Simulation summary

GGA-PBEsol run on CoSb2-type IrN2, biaxial ε∥ = -0.75%, (100) plane finished: hole mass (harmonic mean over directions) = 0.413 m_e, mean in-plane stress, positive in tension = -7.431 GPa
r²SCAN run on rubidium potassium iodide RbK3I4 (#65) finished: hole mass (harmonic mean over directions) = 1.135 m_e, shear modulus (Hill average) = 6.31 GPa, Young's modulus (Hill average) = 16.13 GPa, Poisson's ratio (Hill average) = 0.277, longitudinal speed of sound in a polycrystal = 2.533 km/s
GGA-PBEsol run on BaHSI (#186) (remark: doubtful) finished: hole mass (harmonic mean over directions) = 2.612 m_e
r²SCAN run on hafnium titanium oxide HfTi7O16 (#1), +2% [001] uniaxial strain, lateral dimensions fixed finished: hole mass (harmonic mean over directions) = 1.581 m_e, energy relative to the unstrained cell = 3.778 meV/atom, uniaxial stress, positive in tension = 5.997 GPa
GGA-PBEsol run on Ag2PbGeO4 (#23) finished: hole mass (harmonic mean over directions) = 0.853 m_e, median energy of the optical transitions = 4.587 eV
rVV10 run on C11H24Cl6Al2Te2 (#2) finished: hole mass (harmonic mean over directions) = 7.436 m_e
WC run on mercury lead telluride HgPbTe2 (#186) finished: hole mass (harmonic mean over directions) = 0.430 m_e
r²SCAN+D3(BJ) run on silver gold gallium oxide AgAu3Ga4O8 (#166) finished: hole mass (harmonic mean over directions) = 0.375 m_e